DFT results

r2SCAN with HSE06 band edges + a polaron self-interaction correction run on ordered Mg0.125Zn0.875Se in F-43m, #216, N-on-Se substitution, ordered alloy, 16e, local environment 3Zn+1Mg, average bond 2.47 Å (remark: may be too deep; the host's gap may be too narrow; this method missed its lab check) finished: (0/−) acceptor level above the valence band = 0.16 eV, (0/−) acceptor level below the conduction band = 2.33 eV
HSE06 run on ZnInGaO4 in R3m, interstitial Ag (remark: a lower state may be missing; less sure for a partly filled d or f shell; a charge may not be stable; the host's gap may be too narrow; this method missed its lab check) finished: (3+/2+) triple donor level above the valence band = 0.14 eV
HSE06 run on 4H-SiC, S-on-C substitution paired with a vacant C site, C(h) and C(k) sites, total magnetization 1 μ_B (q = +3) and 0 μ_B (q = +2) (remark: the pair isn't bound at some charges) finished: (3+/2+) triple donor level above the valence band = 0.58 eV, (3+/2+) triple donor level below the conduction band = 2.56 eV
HSE06 on r2SCAN geometries run on an extra W atom in amorphous GeS2, mean over cells' lowest sites (remark: not checked against measurements; a learned potential made the glass; charge or spin leaves the guest in some cells; the guest binds to a flaw of the glass in some cells; an electronic state is unsure) finished: (2+/+) double donor level above the valence band = 0.32 eV
r2SCAN run on monoclinic HfO2 in P21/c, Nb on Hf's site next to interstitial F, in its lowest form at each charge (remark: not checked against measurements) finished: (0/−) acceptor level above the valence band = 3.30 eV, d(E_T − E_V)/dp, 0/-1 level = 16 meV/GPa, pressure coefficient of E_C − ε(0/-1) = -11 meV/GPa
HSE06 run on alpha-quartz SiO2 in P3221, C on O's site next to interstitial Cu, net spin 1 μB at charge -2 and 0 μB at charge -3, in a metastable form at charge -3 (remark: one charge is never the lowest (negative U); an unsure charge correction) finished: (2−/3−) triple acceptor level above the valence band = 7.10 eV, (2−/3−) triple acceptor level below the conduction band = 0.72 eV
r2SCAN with HSE06 band edges run on orthorhombic PbZrO3, Cu in an interstitial position (remark: a lower state may be missing; less sure for a partly filled d or f shell; the carriers may be the host's own; the host's gap is unsure) finished: (3+/2+) triple donor level above the valence band = 0.87 eV, (3+/2+) triple donor level below the conduction band = 2.98 eV, (2+/+) double donor level above the valence band = 1.40 eV, (2+/+) double donor level below the conduction band = 2.46 eV, (+/−) transition level above the valence band = 3.41 eV, (+/−) transition level below the conduction band = 0.44 eV
DD-r2SCAN run on 2H-WS2, Cl-on-S substitution, N↑ − N↓ equivalent to 0 μB at q = +1 and 1 μB at q = 0 finished: (+/0) donor level above the valence band = 1.08 eV, (+/0) donor level below the conduction band = 0.43 eV
DD-r2SCAN run on α-Al2O3 in R-3c, #167, N-on-O substitution, N↑ − N↓ equivalent to 0 μB at q = +1 and 1 μB at q = 0 (remark: the spin is unsure) finished: (+/0) donor level above the valence band = 2.03 eV, (+/0) donor level below the conduction band = 8.12 eV
r2SCAN run on C-type Y2O3, F-on-O substitution paired with a Zr-on-Y substitution, minimum-energy configuration at every charge state (remark: not checked against measurements) finished: (+/0) donor level above the valence band = 3.99 eV, d(E_T − E_V)/dp, +1/0 level = 19 meV/GPa, pressure coefficient of E_C − ε(+1/0) = 8 meV/GPa
HISS run on cubic diamond (C), O–vacancy pair, N↑ − N↓ equivalent to 2 μB at q = 0 and 3 μB at q = -1 (remark: the spin is unsure; this method missed its lab check) finished: (0/−) acceptor level above the valence band = 3.24 eV, (0/−) acceptor level below the conduction band = 2.78 eV
HSE06 run on zircon-type ZrSiO4, Ta in an interstitial position (remark: a lower state may be missing; spin-orbit coupling matters here, and is left out; less sure for a partly filled d or f shell; an unsure finite-size correction; a charge may not be stable; the host's gap may be too narrow; this method missed its lab check) finished: (5+/4+) transition level above the valence band = 2.81 eV, (5+/4+) transition level below the conduction band = 3.65 eV